- Ca3Ag2Al (space group P4/mmm): HSE06 B0 36 GPa
- Fe2Co5 (space group R-3m): r2SCAN magnetic moment per atom 2.09 Bohr magnetons per atom
- hafnium(IV) sulfide, 2D sheet: HSE06 computed band gap 2.16 eV
- GeSi13 (space group Cm), uniaxial strain ∥ [010]: +0.8%: r2SCAN electron effective mass 0.26 m_0
- MgLa2O4 (space group Cmce): r2SCAN mean atomic volume 13.7 Å^3/atom
- Cd5SSeTe3 (space group Cm), ε_biax = +3% in the (001) plane: PBEsol computed Eg^dir 0.392 eV
- Au4Al4TeSe7 (space group Pm): SevenNet-l3i5 (machine-learned potential) Voigt–Reuss–Hill shear modulus 7.95 GPa, Young's modulus (Voigt–Reuss–Hill average) 21.07 GPa, νH 0.326, longitudinal wave speed cL in a polycrystal 2.291 km/s, aggregate shear-wave velocity VS 1.165 km/s, Debye temperature derived from elastic moduli 128.1 K
- Sr6LiMgIn4 (space group C2/m), uniaxial strain ∥ [100]: -1.5%: PBEsol DOS near EF (about ±0.4 eV) 0.711 states/eV per atom